Calculated properties

According to HSE06 on r2SCAN geometries, an O atom (bonded to 4 In; 2.36 Å from the defect) at an O vacancy (charge 0; the missing O was bonded to 3 In; nearest metals In at 1.7 Å, In at 2.0 Å, In at 2.2 Å, In at 3.2 Å and In at 3.3 Å) in amorphous indium-gallium oxide (2:1 In:Ga) (remark: such values missed their lab check; a learned potential made the glass) has a NQCC C_Q for ¹⁷O of -1.68 MHz.
According to DD-r2SCAN, a pair made of an aluminum vacancy and hydrogen at an interstitial site (V_{Al}–H_{i}) in AlAs (aluminium arsenide) (ground-state configuration in each charge state) (remark: not checked against measurements) has a lowest of the three principal elastic dipole components, charge -2, Fermi level pinned to the VBM (positive = lattice dilation) of -3.5 eV, a second-largest principal value of the elastic dipole tensor Pij at q = -2 with the Fermi level at the valence band edge (positive sign for expansion) of -1.1 eV and a highest elastic dipole principal value for the defect with charge -2, Fermi level at the top of the valence band (expansion positive) of -1.1 eV.
At the ωB97M-V/C-PCM//B3LYP-D4 level, the aqueous Al–As oxidation reaction between Br2 and the AlCl2(H2O)–AsH2 molecular cluster model of AlAs (with 3 extra water molecules treated explicitly, 1 mol L⁻¹ etchant, oxidation via a multistep mechanism) (remark: this method missed its lab check; no saddle was found, so a constrained structure stands in for it; includes the metal's uptake of water; the metal may hold too few waters) shows a Gibbs energy of TS-1 relative to the free reactants, As-Br forms and Br-Br breaks, at 25 °C of 5.1 kJ/mol.
At the ωB97X-D3(BJ) level, the gas-phase oxidative addition Rh(C2H4)(acac) + N2H4 → Rh(C2H4)(acac)(NH2)2 (acac: acetylacetonate) shows a change in entropy from reactants to products at 298 K and 1 bar of -169.1 J/(mol K) and a ΣZPE(products) − ΣZPE(reactants) of 0.9 kJ/mol.
At the DFT (PBEsol) level, amorphous Ta72N18O10 (melt-quenched) (remark: a learned potential made the glass) shows a typical dNN(O–O) of 2.54 Å, a typical O→N NN distance of 2.80 Å, a typical O→Ta NN distance of 2.05 Å, a typical dNN(N–N) of 3.07 Å, a typical N→Ta NN distance of 2.07 Å and a typical dNN(Ta–Ta) of 2.76 Å.
According to r2SCAN ΔSCF on r2SCAN+rVV10 geometries, an F atom (bonded to Hf of the surface; accepting 2 H bonds from O) of reacted HF (split into F (on Hf) and H (on O)) on hydroxylated (-111) surface of monoclinic HfO2 (2.3 terminal OH/nm², 2.3 bridging OH/nm², 2.3 H2O/nm²) (at a coverage of 0.76/nm²) (remark: its lab check passed, but had no case like this; other products may be lower) has a F 1s core ionization energy (relative to the vacuum level of the surface with no adsorbate, calibrated using one experimental peak) of 689.45 eV.
According to DFT (r2SCAN), interstitial O near the interface of SiO2 on Si3N4 (0.5 Å into the amorphous SiO2 from interface 2, bonded to 2 Si at charge +2, bonded to 2 Si at charge -2) (remark: one site in one model; includes a wider rearrangement of the stack; the same calculation in HSE06 missed its lab check) has a Fermi level above the amorphous Si3N4 VBM at which charge states +1 and 0 have equal formation energy of 0.60 eV.
According to r2SCAN with half a core hole, an O atom (neighbours Ga at 1.88 Å (which has 4 O), Ga at 1.90 Å (4 O), Ga at 1.91 Å (4 O); 2.08 Å from the defect) at an O vacancy (charge +2; the missing O was bonded to 3 Ga; nearest metals Ga at 2.0 Å, Ga at 2.1 Å, Ga at 2.2 Å, In at 3.2 Å and Ga at 3.7 Å) in amorphous In-Ga oxide (In:Ga = 1:2) (1 eV broadening, energy scale calibrated to ZnO's measured peak) (remark: such values missed their lab check; a learned potential made the glass; includes a lasting rearrangement of the glass) has an O K-edge absorption onset at a cross section of 0.25 Mb of 533.07 eV, an intensity-weighted mean energy of the O K-edge absorption (528–548 eV) of 539.26 eV, a location of the 1st of 3 maxima in the O K-edge absorption cross-section of 535.3 eV, an energy of the 2nd of 3 maxima in the oxygen K-edge X-ray absorption spectrum of 537.8 eV and an energy of the 3rd of 3 absorption maxima at the oxygen K edge of 546.1 eV.
According to r2SCAN+rVV10, one O2 molecule on free-standing monolayer 1H-MoS2 with a vacancy of one Mo and three of its S neighbours (cut from the upper face) (remark: r2SCAN+rVV10 missed its lab check on the few such cases measured; the defect has reconstructed, with an atom moved to another site; one such state, which may not be the lowest) has an energy relative to the free gas, dissociated and chemisorbed of -4.07 eV.
At the PBEsol (partly with r2SCAN force constants) + T-matrix and Boltzmann transport level, potassium substituting for gallium (KGa) in β-gallia (1×10²⁰ cm⁻³ defects of charge -2 on octahedral gallium sites, 300 K, within the RTA, free-carrier scattering omitted) (remark: the same calculation in r2SCAN missed its lab check on dopants that give free carriers; the defect's scattering is probably a little low) shows a vibrational frequency below which modes carry 50% of the phonon heat flux of 2.0 THz and a phonon mean free path (MFP) at which cumulative κ reaches 50% of the total of 67 nm.
At the rev-vdW-DF2 level, CH3NC(CH3)NCH2 adsorbed on the Cu(111) surface (remark: this method missed its lab check) shows an adsorption energy E_ads (negative = bound) of -1.54 eV and an energy of formation from CH4(g), NH3(g) and H2(g) of 4.60 eV.
According to hybrid DFT (HSE06), C interstitial near the nitrided SiO2/4H-SiC interface on the polar faces (0.4 Å into the 4H-SiC from interface 1, the Si face, (0001), of 4H-SiC against nitrided SiO2, bonded to 4 Si at charge +2, bonded to 4 Si at charge -2) (remark: one site in one model; the defect moves or rebonds away from this site; this method missed its lab check) has an effective U for charge state 0 of 0.83 eV and an effective U for charge state -1 of 0.61 eV.
At the r2SCAN+rVV10 on rescaled PBEsol geometries level, the (701) surface of Ni [Fm-3m] (unreconstructed, vicinal to (100)) (remark: not checked against measurements) shows a WF of 4.85 eV. In experiments on Ni (Fm-3m), the work function is 5.15 eV (clean metal electrode).
According to LAK on r2SCAN geometries, an O atom (bonded to 1 In, 1 Ga and 1 Zn; to 1 In, 1 Ga and 2 Zn without the defect; 2.84 Å from the defect) at an O vacancy (charge +2; the missing O was bonded to 1 In, 1 Ga and 1 Zn; nearest metals Zn at 2.7 Å, Zn at 2.7 Å, Ga at 2.8 Å, In at 3.1 Å and Ga at 3.6 Å) in amorphous In-Ga-Zn oxide (In:Ga:Zn = 2:1:2) (remark: such values missed their lab check; a learned potential made the glass; includes a lasting rearrangement of the glass; the sign means little, as η is near 1) has a NQCC C_Q for ¹⁷O of -4.38 MHz.
At the r2SCAN+rVV10 level, an unsupported 6-cation-layer ZrO2 (101) slab cleaved from the tetragonal P42/nmc phase (bare slab, Sm-doped in the central layers, 2 Zr replaced and 1 O removed per 45 Å² cell, indexed to a 3.6 × 3.6 × 5.2 Å cell) (remark: not checked against measurements; the doped film is only metastable) shows an average bond-vector distortion on doping, cation layer 1 from the surface, two-face average of 0.17 Å, an average bond-vector distortion on doping, cation layer 2 from the surface, two-face average of 0.16 Å and an average bond-vector distortion on doping, cation layer 3 from the surface, two-face average of 0.38 Å.
According to LAK on r2SCAN geometries, a Zn atom (bonded to 4 O at 1.86 to 2.05 Å) in amorphous In-Ga-Zn oxide (In:Ga:Zn = 2:3:1) (defect-free, quenched sample 5) (remark: such values missed their lab check; a learned potential made the glass) has a ⁶⁷Zn quadrupole coupling constant (C_Q) of 27.0 MHz.
At the B2GP-PLYP-D3(BJ)//ωB97X-D3(BJ) level, the gas-phase dissociative ionization e⁻ + BMe2(CH2Ph) → BMe2 + CH2Ph⁺ + 2 e⁻ (remark: not checked against measurements) shows a 0 K thermochemical threshold energy of 10.97 eV.
At the harmonic transition-state theory on rev-vdW-DF2 level, the surface step Mo(C6H6)(ads) → Mo(ads) + C6H6(ads) on Mo5Si3(110) with Si termination (remark: this method missed its lab check on barriers; only an estimate, as no saddle converged) shows a 200 °C forward rate constant, log10(k/s⁻¹) of -13.0, a 300 °C forward rate constant, log10(k/s⁻¹) of -8.6 and a 400 °C forward rate constant, log10(k/s⁻¹) of -5.4.
According to PBEsol on HSE06 geometries, a pair made of magnesium substituting for hafnium and an oxygen vacancy (MgHf–VO) in HfZrO4 (hafnium zirconate) [#7] (polar orthorhombic phase, Hf and Zr in alternate (001) planes, charge +1, spin 1/2, on the O site with 2 Hf and 1 Zr at a mean 2.11 Å, about C1 symmetry, nucleus: O with 2 Hf at 2.15 to 2.22 Å and 2 Zr at 2.20 to 2.22 Å, 2.73 Å from the atom with the most spin) (remark: this charge is never the stable one) has a ¹⁷O isotropic hyperfine coupling constant of -0.04 MHz, an A_dip(¹⁷O) (A∥ = A_iso + 2A_dip) of -3.42 MHz, a ¹⁷O nuclear quadrupole coupling e²Qq/h of -1.55 MHz and a ∫(ρ↑ − ρ↓) dV over the atom's Voronoi cell of 0.019 electrons.
According to rev-vdW-DF2, the transition state for diffusion of O into the Rh(111) surface (the most weakly bound atom of an adsorbed layer of 14.2 O atoms/nm² (8 per cell), with the others left on the surface, between its most stable site on the surface and that up to 2.15 Å deep) (remark: the saddle leads to a state with a displaced host atom) has a maximum displacement of a substrate atom due to all O atoms in the supercell of 1.42 Å and a host deformation energy E_def (per cell, all O atoms combined) of 3.07 eV.
According to ωB97M-V//ωB97X-D3(BJ), gaseous C2H5Cl (name: chloroethane) has a Cl 3p character of the excess-electron orbital in the fragmented anion of 82 %, a C 2p character of the excess-electron orbital in the fragmented anion of 15 % and a r_rms of the excess-electron orbital (fragmented anion) of 2.0 Å.
According to DFT (r2SCAN), fluorine substituting for arsenic (FAs) in GaAs (gallium(III) arsenide) (N↑ − N↓ equivalent to 1 μB at q = +1 and 0 μB at q = 0) (remark: one charge is never the lowest (negative U); it has rearranged away from the named sites; such values missed their lab check) has a relaxation energy in charge state 0, from the equilibrium geometry of charge state +1 of 0.77 eV.
At the DLPNO-CCSD(T)/CBS//B3LYP-D4 plus ωB97M-V/SMD solvation with no outer waters level, the aqueous equilibrium [Cu(NO3)2(H2O)2]⁻ + NO3⁻ ⇌ [Cu(NO3)3]²⁻ + 2 H2O (ligand, in any protonation state: nitrate) (remark: the same calculation in ωB97M-V/SMD missed its lab check; the method's mean absolute error on like measurements is 9.5 log units) shows a log₁₀ K_bind (25 °C) of 1.5.
At the HSE06 on r2SCAN geometries level, an O atom (bonded to 4 In; 2.84 Å from the defect) at interstitial H (charge -1; as a hydroxyl; nearest metals Ga at 2.4 Å, In at 2.6 Å, In at 2.7 Å, In at 2.8 Å and In at 2.9 Å) in amorphous indium-gallium oxide (3:1 In:Ga) (remark: such values missed their lab check; a learned potential made the glass; metals trap two of the electrons, and in HSE06 such forms are almost never as stable as charge +1; includes a lasting rearrangement of the glass) shows a NQCC C_Q for ¹⁷O of 3.58 MHz.
According to harmonic transition-state theory on r2SCAN+rVV10//rev-vdW-DF2, HCOOH* → HCOO* + H* on Ru(0001) precovered with 1.3 cod nm⁻² (1.59 nm² cell, cod: 1,5-cyclooctadiene) (remark: the same calculation in rev-vdW-DF2 missed its lab check on clean surfaces' barriers; any barrier to entering the layer is left out) has a log10(sr) at 300 °C, with sr the reactive sticking coefficient without blocking by the layer of 0.0.
At the HISS level, B_i in the interfacial region of Si4O5N2 on Si(001) (0.5 Å into the amorphous Si4O5N2 from interface 2, bonded to 1 O + 2 Si at charge +1, bonded to 1 N + 1 O + 1 Si at charge -1, Fermi level at the VBM of Si, against α-rhombohedral B) (remark: one site in one model; not checked against measurements) shows a formation energy (q = 0) of 2.60 eV.
At the DFT (r2SCAN) level, AlAs (F-43m) with Ge on 3.12% of the Al sites (6.8×10²⁰ cm⁻³) (periodic array of neutral dopants, at the undoped r2SCAN lattice, no spin-orbit coupling) (remark: not checked against measurements) shows a computed EC − EV of the undoped host of 1.807 eV.
At the HISS + one-dimensional multiphonon theory with HSE06 coupling level, nitrogen substituting for oxygen (NO) in cassiterite (stannic oxide) (N↑ − N↓ equivalent to 1 μB at q = 0 and 0 μB at q = -1) (remark: other routes probably dominate; such values missed their lab check badly, and real capture can be far faster) shows a direct multiphonon hole capture cross-section at 300 K, charge state -1 of 2.5e-23 cm².
At the ωB97X-D3(BJ) level, the transition state of the gas-phase reaction CoCp2 + Si(OCH3)(OSiH3)3 → Co(CH3O)Cp + Si(OSiH3)3(cyclo[CHCHCHCHCH]) (quartet path; second reactant: a molecular model of a methoxy group; surface modeled: silica) (remark: another of the model's groups binds in the highest saddle, which may lie too low) shows a r(Co–C) for the bond being broken of 2.23 Å, a Mayer bond order of the breaking Co–C bond of 0.79, a r(Si–O) for the bond being broken of 1.70 Å, a Mayer bond order of the breaking Si–O bond of 0.85, a r_Co–O (forming bond) of 2.02 Å and a Mayer bond order of the incipient Co···O bond of 0.30.
According to rev-vdW-DF2//r2SCAN+rVV10, the reaction O(g) → O(surface) on surface formed by adsorbing 3.5 O per nm² on clean NiSi(010) (Miller indices in the Pnma cell whose shortest axis is b) (lateral cell area of 1.13 nm²) (remark: not checked against measurements; a rebuilt layer, which a real surface needn't reach; the starting surface has a lower form) has a mean differential reaction energy over the range from zero to this coverage of -6.81 eV.
According to PBEsol on rescaled r2SCAN geometries, cleavage through a sheet of Ru on Ti sites in the (100) plane of TiN [Fm-3m] (2.79 Ru per nm² or 1 per 4 primitive cells of the plane, neutral cell, cut between atomic planes 2.12 Å apart, with Ti and N outermost on both sides) (remark: not checked against measurements; may depend on the slab's thickness) has a change in relaxed work of separation per Ru atom (bulk-to-surface segregation energy, negative if embrittling) of -0.40 eV, a relaxed (W_sep − W_sep,pure)/W_sep,pure of -6.1 % and a relaxed W_sep (total for the two surfaces) of 2.80 J m⁻².
According to HSE06 on r2SCAN geometries, an O atom (bonded to 1 In, 1 Ga and 1 Zn; 3.01 Å from the defect) at interstitial H (charge -1; as H on metal; nearest metals Zn at 1.7 Å, Ga at 1.7 Å, Zn at 2.6 Å, Ga at 3.2 Å and In at 3.3 Å) in amorphous oxide with a metal composition of In:Ga:Zn = 1:1:2 (remark: such values missed their lab check; a learned potential made the glass; usually not the lowest form at this charge; includes a lasting rearrangement of the glass) has a NQCC C_Q for ¹⁷O of 5.16 MHz.